First-principles data

formula & symmetry & case & functional & remark & result \\
\hline
LaAgOSe & P4/nmm & +2% uniaxial strain along [001], other dimensions held & DFT (PBEsol) & - & strain energy per atom 2.037 meV atom⁻¹; uniaxial stress (tension positive) 1.678 GPa \\
In$_2$N$_5$Sc$_3$ & I4/mmm & - & r2SCAN meta-GGA & - & elastic constant C$_{13}$ 128.6 GPa; elastic constant C$_{33}$ 329.2 GPa; elastic constant C$_{44}$ 145.6 GPa; Poisson's ratio (Hill) 0.230; speed of sound (longitudinal, polycrystalline) 7.904 km s⁻¹; v$_t$ (polycrystal) 4.683 km s⁻¹ \\
AuBa$_2$Cu & P6$_3$/mmc & - & DFT-LDA & - & near-Fermi-level density of states (DOS, window half-width ≈ 0.4 eV) 0.757 states/eV per atom; formation energy referenced to the P63/mmc phases of BaCu and BaAu -45.16 meV atom⁻¹ \\
C$_4$GePb$_2$Si$_2$Sn & P1 & +1% uniaxial strain along [001] & DD-PBE0 & - & computed VBM–CBM gap 0.89 eV \\
Se$_4$TiZr & P2/m & -3% uniaxial strain along [010] & HSE06+D3(BJ) & - & min. optical phonon freq. at Γ (imag. as negative) -98.59 cm⁻¹ \\
ORb$_2$Se$_2$Zn$_2$ & C2/m & +1% uniaxial strain along [100] & DFT (PBEsol) & without LO-TO splitting & highest phonon wavenumber at q = 0 (without LO–TO splitting) 624 cm⁻¹ \\
LuLi2GaS4 & I-4 & - & DFT (PBEsol) & - & ε$_s$ 7.4 \\
BaCuSn$_3$ & I4mm & - & PET-MAD-S 1.6 (machine-learned potential) & - & frequency of the highest optical mode at Γ in the computed cell 171.1 cm⁻¹ \\
Ga$_3$ScSe$_4$Te$_2$ & C2 & - & rev-vdW-DF2 & - & cell volume per atom 25.5 Å3/atom \\
BrCsIK & R3m & - & PBEsol+D3 & - & elastic constant C$_{13}$ 13.44 GPa; elastic constant C$_{33}$ 21.77 GPa; elastic constant C$_{44}$ 12.79 GPa; Poisson's ratio (Hill) 0.298; speed of sound (longitudinal, polycrystalline) 2.647 km s⁻¹; v$_t$ (polycrystal) 1.420 km s⁻¹ \\
IrRhRuTa & Pmmm & - & PET-OMat-S (machine-learned potential) & - & cell volume per atom 14.9 Å3/atom \\
GaLaNiZn & R3m & - & HSE06 hybrid DFT & - & computed VBM–CBM gap 0.00 eV \\
Rh$_3$SbZn$_2$ & P-3m1 & +3% uniaxial strain along [11-20], other dimensions held & HSE06 hybrid DFT & - & computed VBM–CBM gap 0.00 eV \\
Bi$_2$FO$_4$Tl & C2/m & - & DFT (PBEsol) & - & electron effective mass m* 0.55 m0 \\
AsLi$_2$PSr$_2$ & P-6m2 & on the lattice of Li2Ba2PAs & CAM-B3LYP & - & computed VBM–CBM gap 3.97 eV \\
L10 NiPd & P4/mmm & - & r2SCAN meta-GGA & without LO-TO splitting & highest phonon wavenumber at q = 0 (without LO–TO splitting) 243 cm⁻¹ \\
B$_3$InSb$_4$ & Cm & - & HSE06 hybrid DFT & - & E$_f$ 0.41 eV per atom \\
CdMgP$_4$Si$_2$ & I-4 & - & DFT (PBEsol) & - & elastic Debye temperature θ$_D$ 409.5 K \\
full-Heusler Co$_2$FeGe & - & +2.4% uniaxial strain along [110], other dimensions held & DFT (PBEsol) & without LO-TO splitting & highest phonon wavenumber at q = 0 (without LO–TO splitting) 253 cm⁻¹ \\
Ti2VGeSi5 & C2 & - & DFT (PBEsol) & - & computed VBM–CBM gap 0.00 eV \\
AlAs$_2$In$_2$N & P3m1 & - & HSE06 hybrid DFT & - & min. optical phonon freq. at Γ (imag. as negative) 51.98 cm⁻¹ \\
Al2AsBi & C222 & - & r2SCAN meta-GGA & without LO-TO splitting & highest phonon wavenumber at q = 0 (without LO–TO splitting) 357 cm⁻¹ \\
Ba$_2$Bi$_3$PZn$_4$ & C222 & -1.5% biaxial strain in the (001) plane & HSE06 hybrid DFT & - & computed VBM–CBM gap 0.00 eV \\
Ca$_2$In$_2$La$_4$OS & I4/mmm & - & HSE06 hybrid DFT & doubtful: the cell and its end members may not have kept one structure & formation energy referenced to the P4/mmm phases of CaLa$_2$InO and CaLa$_2$InS -3.493 meV atom⁻¹ \\